[HSE] o-hafnium dioxide (Pca21), N_O-N_O, charge -1, spin 1/2, on the O site with 3 Hf at a mean 2.10 Å and the O site with 4 Hf at a mean 2.18 Å, about C1 symmetry, nucleus: N with 3 Hf at 2.10 to 2.17 Å, part of the defect and with the most spin (remark: this charge is never the stable one; the electron may be partly the host's own): ¹⁴N HFC principal value Aii (lowest in magnitude) = -16.5 MHz, principal component of A(¹⁴N) with the second-largest magnitude = -17.0 MHz, ¹⁴N HFC tensor principal value of greatest magnitude = 91.9 MHz, core polarisation term of the ¹⁴N isotropic HFCC = -36.7 MHz
[optB88-vdW//rev-vdW-DF2] reaction Ru(cymene)(chd)* → Ru(chd)* + cymene* on Ru(0001) precovered with 3.8 NH per nm², 1.59 nm² cell, chd: 1,3-cyclohexadiene, cymene: p-cymene (remark: the same calculation in rev-vdW-DF2 missed its lab check on clean surfaces' barriers; any barrier to entering the layer is left out; DFT didn't follow the whole path; the saddle is mainly another motion than the bond's breaking): saddle-point energy with respect to the gaseous reactant = -0.05 eV